{"compound": "B2 RuSi(110) slab", "method": "DFT (PBE)", "work function [eV]": 4.9}
{"compound": "TiN on 2.9 nm HfO2 and 0.4 nm SiO2, cap plane with 1 Al and 1 Y, contact plane with 1 Pt", "method": "Tsu-Esaki tunnelling with the PBEsol/HSE06 barrier and PBEsol band mass", "log10 of the gate leakage [A/cm²]": -6.13}
{"compound": "CsRh₂TlPb₅(001) slab", "space_group": "Cmmm", "system": "alternate slab termination", "method": "DFT (PBE)", "surface energy [J/m2]": 0.3}
{"compound": "MgGa₂GeO₆(112̄0) slab", "space_group": "R3", "system": "against: GaAs", "method": "r2SCAN+rVV10", "semilocal ionisation energy [eV]": 8.41, "semilocal electron affinity [eV]": 4.62}
{"compound": "KLaSe2", "space_group": "R-3m", "method": "hybrid DFT (HSE06)", "theoretical least direct gap [eV]": 3.45}
{"compound": "Cu₅Ga", "space_group": "Pmmn", "method": "DFT (r2SCAN)", "net moment [μB/atom]": 0.0}
{"compound": "CaBe₂P₂", "space_group": "P3̄m1", "method": "DFT (r2SCAN)", "volume [Å³/atom]": 16}
{"compound": "SiO2: α-quartz with 3 Ge and 1 O added, and 3 Si removed, in charge state −2, structure 941749", "method": "DFT (r2SCAN)", "energy from the start [eV]": -1.30}
{"compound": "Y2Ni2PbBi", "space_group": "P-4m2", "method": "DFT (r2SCAN)", "net moment [μB/atom]": 0.0}
{"compound": "defect chalcopyrite HgGa₂Se₄(100) slab", "method": "r2SCAN+rVV10", "semilocal electron affinity [eV]": 4.90, "semilocal ionisation energy [eV]": 6.38}
{"compound": "Er2MgNi2", "space_group": "P4/mbm", "system": "(110) surface", "method": "PET-MAD", "transition-state energy for splitting N2 by a learned potential, which relaxed the structures [eV]": -1.31, "adsorption energy of whole N2 by a learned potential, which relaxed the structures [eV]": -1.47, "energy of N2's fragments side by side by a learned potential, which relaxed the structures [eV]": -2.95}
{"compound": "TiSnSb", "space_group": "Pnma", "method": "DFT (PBEsol)", "energy of formation [eV/atom]": -0.3}
{"compound": "Ba3MgS3Cl2", "space_group": "Pnma", "system": "(101) surface", "method": "r2SCAN+rVV10", "surface energy [J/m2]": 0.6}
{"compound": "Al2(SeO3)3", "space_group": "P63/m", "method": "DFT (r2SCAN)", "net moment [μB/atom]": 0.0}
{"compound": "Al on Al(100) at −2% strain, at 270 K and 0.05 ML/s", "method": "VASP (PBE)", "descent barrier [eV]": 0.279, "log10 of the islands per cm²": 12.50, "seed left bare at 1 ML [%]": 2.27, "atoms swapped into the seed [%]": 0.0}
{"compound": "Na₃SnSbO₆", "space_group": "P1", "method": "DFT (r2SCAN)", "energy of formation [eV/atom]": -1.8}
{"compound": "ScZrCN", "space_group": "P4/nmm", "method": "DFT (r2SCAN)", "density [g/cm³]": 5.47, "energy above competing phases [meV/atom]": 45, "cohesive energy [eV/atom]": 7.08, "states at Fermi level [per eV per atom]": 0.07}
{"compound": "Pt₃CuB(100) slab", "space_group": "Pm3̄m", "method": "DFT (r2SCAN)", "work function [eV]": 5.5}
{"compound": "Cs2LiScI6", "space_group": "P-3m1", "method": "r2SCAN+rVV10", "energy of formation [eV/atom]": -1.6}
{"compound": "TlYO₂Br₂", "space_group": "P2₁/m", "method": "r2SCAN+rVV10", "energy of formation [eV/atom]": -1.9}
{"compound": "AgPaTe₃", "space_group": "Cmcm", "method": "hybrid DFT (HSE06)", "theoretical least direct gap [eV]": 0.36}
{"compound": "KSbF₆", "space_group": "R3̄", "method": "DD-RSH-CAM with spin-orbit coupling", "theoretical excess of the least direct gap over the band gap by DD-RSH-CAM [eV]": 0.03}
{"compound": "hexagonal PtPb", "method": "r2SCAN+rVV10", "density [g/cm³]": 15.22, "energy above competing phases [meV/atom]": -67, "cohesive energy [eV/atom]": 4.90, "states at Fermi level [per eV per atom]": 0.45}
{"compound": "La₂Pd₂In(201) slab", "space_group": "P4/mbm", "method": "RPBE", "adsorption energy of N by RPBE [eV]": -0.63}
{"compound": "CsSiBr₃", "space_group": "P2₁/m", "method": "r2SCAN+rVV10", "volume [Å³/atom]": 36}
{"compound": "MgHgGeS₄", "space_group": "I4̄", "method": "DFT (r2SCAN)", "net moment [μB/atom]": 0.0}
{"compound": "Er₂ZrNi₂", "space_group": "R3̄", "system": "point defect Hᵢ", "method": "DFT (r2SCAN)", "remark": "4f moments left out", "binding energy of one added H atom [eV]": 1.09, "volume that one added H atom takes up [Å³]": -1.4, "change of the cell's net moment with one H atom added [μB]": 0.00}
{"compound": "Ga2Al2SeS5", "space_group": "Pmc21", "method": "optB86b-vdW", "volume [Å³/atom]": 20}
{"compound": "MgBe₂O₃(310) slab", "space_group": "Cmc2₁", "method": "DFT (r2SCAN)", "surface energy [J/m2]": 1.4}
{"compound": "(110) GaP in contact with Ir", "method": "Our DFT code (PBE)", "electron barrier [eV]": 1.43, "log10 of the density of mid-gap states [per eV and cm²]": 14.53, "work of separation [J/m²]": 5.07}
{"compound": "rhodium on iridium (111) at 120 °C under an applied strain of +1.5%", "method": "RPBE", "d-band centre [eV]": -1.72, "lowest exchange energy with the second layer [eV]": 0.12, "CO adsorption energy [eV]": -1.63}
{"compound": "Si: silicon with 3 B added and 1 Si removed, in charge state −1, structure 41cbb6", "method": "Our DFT code (PBEsol)", "energy from the start [eV]": -0.24}